First-principles data

Within PBE+D3(BJ), a two-dimensional (2D) nanosheet of CdI2-type HfS2 (3-layer stack) is found to have a cleaving energy of 0.43 J m⁻².
A sheet of WMoS4 (Cm) (2 layers) was studied in MACE-MPA-0+D3(BJ) (machine-learned potential), where its cleaving energy equals 0.53 J m⁻².
Within LDA, a sheet of γ-GaSe (R3m) (4 layers) is found to have a cleaving energy of 0.15 J m⁻².
A two-dimensional (2D) nanosheet of berndtite (SnS2) (P-3m1) (1L) was studied in PBE+D3(BJ), where its cleaving energy equals 0.32 J m⁻².
Within PBE+D3(BJ), a two-dimensional (2D) nanosheet of tetragonal Pt3Te2 (I4/mmm) (3-layer stack) is found to have a cleaving energy of 0.80 J m⁻².
Within rev-vdW-DF2, a two-dimensional (2D) nanosheet of rhombohedral PbPTe3 (R-3) (1L) is found to have a cleaving energy of 0.25 J m⁻².
A two-dimensional (2D) nanosheet of monoclinic NbSnSe2Te2 (P2/m) (2-layer stack) was studied in PBE+D3(BJ), where its cleaving energy equals 0.47 J m⁻².
Within r2SCAN+D3(BJ), a two-dimensional (2D) nanosheet of rhombohedral ordered Mo0.75W0.25SSe (R3m) (2-layer stack) is found to have a cleaving energy of 0.50 J m⁻².